{"formula": "Rh(C2H5)Cl2(ads) → Rh(C2H4)Cl2(ads) + H(ads) on RhAl(110) with mixed Al/Rh termination", "xc": "rev-vdW-DF2", "remark": "this method puts whole depositions too far uphill", "reaction energy for separately adsorbed reactants and products [eV]": -0.19}
{"formula": "elementary step SiCl2N(CH3)2* → SiClN(CH3)2* + Cl* on the Si-terminated (210) surface of TiSi (cell with b < c < a)", "xc": "rev-vdW-DF2", "remark": "not checked against measurements", "reaction energy for separately adsorbed reactants and products [eV]": -0.15}
{"formula": "reaction HCOOH* → CHOH* + O* on Rh(211) precovered with 1.7 hfac per nm²", "case": "1.78 nm² cell, hfac: hexafluoroacetylacetonate", "xc": "RPBE//rev-vdW-DF2", "remark": "not checked against measurements; the search may have missed a lower arrangement of the layer", "reaction energy for separately adsorbed reactants and products [eV]": 0.14}
{"formula": "amorphous HfO2 with 6.7 OH per nm²", "case": "reaction O-H* + Hf(MeCp)2Me(OMe) → O-Hf(MeCp)2Me* + MeOH (Hf(MeCp)2Me(OMe) = methoxo(methyl)bis(methylcyclopentadienyl)hafnium) at a full inhibitor layer of acetic acid (bound by AcOH + OH* → C2H3O2* + H2O; 6.7 per nm²), less one molecule per cell,, 1.19 nm² cell", "xc": "ωB97M-V//r²SCAN+rVV10", "remark": "not checked against measurements; a surface atom is drawn up, over an unknown barrier; one patch of a glass that a learned potential made", "final-state energy with products adsorbed, relative to reactants at infinite separation [eV]": -0.03}
{"formula": "dissociation step *CH2NH → *CH2 + *NH on the (321) facet of Mo", "xc": "optB88-vdW//rev-vdW-DF2", "remark": "not checked against measurements", "reaction energy for separately adsorbed reactants and products [eV]": -0.76}
{"formula": "β-Si3N4(0001) with 6.0 OH and 6.0 NH per nm²", "case": "reaction O-[C3H9Si]* + MoO2Cl2 → O-MoOCl2(O[C3H9Si])* at a full inhibitor layer of (dimethylamino)trimethylsilane (bound by SiMe3(NMe2) + H* → SiC3H9* + C2H7N; 2.0 per nm²), less one molecule per cell,, 1.50 nm² cell", "xc": "rev-vdW-DF2//r²SCAN+rVV10", "remark": "not checked against measurements; the slab has a lower form", "final-state energy with products adsorbed, relative to reactants at infinite separation [eV]": -0.28}
{"formula": "bare (111) face of copper", "case": "reaction AcOH → C2H3O2* + H* (by C-H scission; AcOH = acetic acid), surface cell area 0.88 nm²", "xc": "RPBE//r²SCAN+rVV10", "remark": "not checked against measurements", "final-state energy with products adsorbed, relative to reactants at infinite separation [eV]": 1.26}
{"formula": "reaction MoOCl4* + Si* → MoOCl3* + SiCl* on Si-terminated hexagonal MoSi2(10-11)", "xc": "r²SCAN+rVV10//rev-vdW-DF2", "remark": "this method puts whole depositions too far uphill", "reaction energy for separately adsorbed reactants and products [eV]": -0.36}
{"formula": "(100) surface of Si0.5Ge0.5 in the 2×1 reconstruction with one H at each end of every dimer", "case": "etch step (*Ge)(*GeH)(*Si)SiH + F2(g) → (*GeH)(*Si)SiHF + *GeF (F2 breaking the Si-Ge back bond), attack on the 2.40 Å bond of Si, initial distances to H, Si, Ge and Ge of 1.49, 2.36, 2.40 and 2.45 Å respectively, 1.22 nm² slab cell", "xc": "rev-vdW-DF2//r²SCAN+rVV10", "remark": "not checked against measurements; one random arrangement of the alloy", "reaction energy from separated reactants to product [eV]": -5.98}
{"formula": "bare TiN(100)", "case": "reaction SiMe3(NHSiMe3) → hmds* + H* (by N-H scission, with the H going to the surface's N; SiMe3(NHSiMe3) = hexamethyldisilazane), 1.16 nm² cell", "xc": "r²SCAN+rVV10", "remark": "not checked against measurements", "final-state energy with products adsorbed, relative to reactants at infinite separation [eV]": -0.45}
{"formula": "reaction Ti(N(CH3)2)2* + H* → Ti(N(CH3)2)* + HN(CH3)2* on Si/Ti-terminated C54-TiSi2(131) (axes a < b < c)", "xc": "r²SCAN+rVV10//rev-vdW-DF2", "remark": "this method puts whole depositions too far uphill", "reaction energy for separately adsorbed reactants and products [eV]": 0.88}
{"formula": "reaction Ta((CH3)3CNH)(NH2)* → Ta((CH3)3CNH2)(NH)* on N-terminated ε-TaN(10-11)", "xc": "optB88-vdW//rev-vdW-DF2", "remark": "this method puts whole depositions too far uphill", "reaction energy for separately adsorbed reactants and products [eV]": 0.39}
{"formula": "Cl loss from adsorbed MoO(OH)Cl to give MoO(OH)* and Cl* on β-Mo2N(001) with Mo/N termination", "xc": "RPBE//rev-vdW-DF2", "remark": "this method puts whole depositions too far uphill", "reaction energy for separately adsorbed reactants and products [eV]": -0.24}
{"formula": "surface reaction Al(CH3CH(CH2)CH3)(ads) + H(ads) → Al(ads) + CH3CH(CH3)CH3(ads) on IrAl(110) with Al/Ir termination", "xc": "optB88-vdW//rev-vdW-DF2", "remark": "this method puts whole depositions too far uphill", "reaction energy for separately adsorbed reactants and products [eV]": 0.62}
{"formula": "hydrogenated amorphous SiC with 42 atomic percent hydrogen (simulated as Si40C44H60)", "case": "reaction Si-H + H2 → Si-H + H2 of one molecule with one Si-H bond, lowest among the bonds of this kind examined", "xc": "r²SCAN on r²SCAN+rVV10 geometries", "remark": "the same calculation in r2SCAN+rVV10 missed its lab check on reaction energies; the glass is a bond-switching model; an exchange, so it measures only a rearrangement of the glass", "overall reaction energy from the separated molecule and glass to the reacted glass and gaseous by-product (negative if exothermic) [eV]": 0.00}
{"formula": "(111) surface of gold carrying 0.9 Cl per nm² on the terrace", "case": "etch step *Au + *Cl → AuCl(g) (the Au is an adatom, and takes Cl from the terrace), 1.16 nm² supercell", "xc": "RPBE//r²SCAN+rVV10", "remark": "not checked against measurements", "reaction energy to the separated products [eV]": 0.87, "ΔE to the adsorbed final state, prior to desorption [eV]": -0.30, "desorption energy of the product molecule [eV]": 1.17}
{"formula": "loss of one I atom from adsorbed SiCl2I2 to the surface, forming SiCl2I* and I*, on Si-terminated TaSi2(10-12)", "xc": "RPBE//rev-vdW-DF2", "remark": "not checked against measurements; the surface itself rearranges", "reaction energy for separately adsorbed reactants and products [eV]": -1.10}
{"formula": "reaction Ni(iPr-dad)2* → Ni(CH3CH(CH3)NCHCHNC(CH3)CH3)(iPr-dad)* + H* on Ni/Si-terminated NiSi(111)", "case": "iPr-dad: 1,4-diisopropyl-1,4-diazabutadiene", "xc": "RPBE//rev-vdW-DF2", "remark": "this method puts whole depositions too far uphill", "reaction energy for separately adsorbed reactants and products [eV]": -2.22}
{"formula": "CHNC(CH3)NC* + O* → CNC(CH3)NC* + OH* on Ru(0001)", "xc": "rev-vdW-DF2", "remark": "not checked against measurements", "reaction energy for separately adsorbed reactants and products [eV]": 0.48}
{"formula": "otherwise H-covered 4H-SiC(0001) with bilayer steps", "case": "reaction NH2* → NH* + H* (decomposition of an adsorbed fragment; the group's H moves to a surface C atom that is two bonds from its site) at two neighbouring atoms of a step's edge (C-NH2 and bare C), 2.62 nm² cell", "xc": "rev-vdW-DF2//r²SCAN+rVV10", "remark": "not checked against measurements; the reference surface relaxed to a lower form", "reaction energy ΔE [eV]": -0.36}
{"formula": "hydroxylated m-ZrO2(-111) with 4.5 × 10¹⁴ bridging OH/cm²", "case": "reaction SiMe2(NMe2)2 → SiMe2(NMe2)* + NMe2* (SiMe2(NMe2)2 = bis(dimethylamino)dimethylsilane), surface cell area 1.33 nm²", "xc": "rev-vdW-DF2//r²SCAN+rVV10", "remark": "not checked against measurements", "reaction energy to the adsorbed products relative to the separated reactants (annealed surface) [eV]": -0.94}
{"formula": "SiHF(a) → SiH(a) + F(a) on the W(110) facet", "xc": "rev-vdW-DF2", "remark": "not checked against measurements", "reaction energy for separately adsorbed reactants and products [eV]": 0.20}
{"formula": "the reaction Ti(N(CH3)2)2(CH3)Cl* → Ti(N(CH3)2)2Cl* + CH3* on Al-terminated γ-TiAl(110)", "xc": "rev-vdW-DF2", "remark": "this method puts whole depositions too far uphill", "reaction energy for separately adsorbed reactants and products [eV]": 0.03}
{"formula": "amorphous WO3 with 4.1 OH/nm² (model of the native oxide on W)", "case": "reaction O-H* + Ru(EtCp)2 → O-Ru(EtCp)* + EtCpH (Ru(EtCp)2 = bis(ethylcyclopentadienyl)ruthenium) at a full inhibitor layer of butylphosphonic acid (bound by BuPO3H2 + OH* → PC4H10O3* + H2O; 1.4 per nm²), surface cell area 1.46 nm²", "xc": "r²SCAN+rVV10", "remark": "not checked against measurements; one patch of a glass that a learned potential made", "final-state energy with products adsorbed, relative to reactants at infinite separation [eV]": 0.17}